First-principles data

[DFT-r2SCAN] Ca3SbN (Pm-3m), elements: N and Sb: ΔE for the lowest-energy N↔Sb site swap = 7.32 eV